PBEsol+D3(BJ) gives an In$_\text{Mg}$ center (site 1 of 3) in Mg$_{3}$Cd$_{3}$S$_{4}$Te$_{2}$ in #8 (substituted fraction x = 1/9) (remark: doubtful) a calculated largest energy gap near the Fermi level of 0.507 eV.
LDA gives a Pb$_\text{In}$ center in ZrAuIn in #216 (substituted fraction x = 1/8) a calculated largest energy gap near the Fermi level of 0.466 eV and a calculated energy gap between occupied and unoccupied states of 0.000 eV.
HSE06 predicts that Zr$_{6}$N$_{7}$Br in #1 (near pair) has a calculated largest energy gap near the Fermi level of 1.103 eV and a calculated energy gap between occupied and unoccupied states of 0.084 eV.
HISS gives Fr2LaAgBr6 in Fm-3m a calculated largest energy gap near the Fermi level of 5.081 eV and a calculated energy gap between occupied and unoccupied states of 5.081 eV.